DFT-PBEsol predicts that the YZr2Zn(110) surface (P4mm, tetragonal) (film thickness 7.0 Å) has a work function φ of 3.58 eV.
DFT-HSE06 gives the CsBC2F8(010) surface (P21/m, monoclinic) (film thickness 11.3 Å) a surface energy per unit area of 0.07 J/m².
DFT-r2SCAN gives the ZrMoGe(100) surface (Pnma, orthorhombic) (film thickness 3.5 Å) a surface energy per unit area of 2.50 J/m².
DFT-HSE06 predicts that the neutral point defect V_{As} in Pd4Cu3As (I4/mmm, tetragonal) (32-atom simulation cell) has a density of states within about 0.4 eV of the Fermi energy of 0.251 states/eV per atom.
DFT-r2SCAN gives Si substituting for Ga (5-fold site) in Sr2MgGa3Al4 (C222) (1 in 9) a substitution energy E_sub of 0.42 eV.
MACE-MPA-0 (machine-learned potential) predicts that V4W5 (C2/m, monoclinic) has an atomic volume of 15.0 A^3/atom.
DFT-HSE06 gives CdHgSeTe (P1) a calculated largest spacing between adjacent energy levels near the Fermi level of 0.464 eV and a calculated energy gap between occupied and unoccupied states of 0.464 eV.
r²SCAN+rVV10 predicts that the TiRuFeGe(110) surface (F-43m, cubic) (film thickness 10.4 Å) (remark: doubtful: the cells may be in different spin or electronic states, so their differences needn't come from the stated change) has a surface energy per unit area of 2.80 J/m².
r²SCAN+D3(BJ)-ATM predicts that the point defect Sn_{Zr} in ZrS3 (P21/m, monoclinic) (1/8 substitution) has a substitution energy E_sub of 5.12 eV.
DFT-r2SCAN gives the point defect Ba_{Sr} in SrLaSi4 (I-4m2, tetragonal) (1/9 substitution) a density of states within about 0.4 eV of the Fermi energy of 0.303 states/eV per atom.
PBEsol+SOC gives SrTa4O11 (P6322, hexagonal) a calculated largest spacing between adjacent energy levels near the Fermi level of 3.318 eV and a calculated energy gap between occupied and unoccupied states of 3.318 eV.
DFT-r2SCAN predicts that the point defect Sc_{Ti} (site 1 of 2) in Ti3V2CrC6 (C2/m, monoclinic) (1/6 substitution) has a density of states within about 0.4 eV of the Fermi energy of 0.327 states/eV per atom, a spin polarization around the Fermi energy of 17.69 %, a cell spin magnetic moment of 4.044 μ_B and a largest local magnetic moment (spin contribution) of 1.936 μ_B.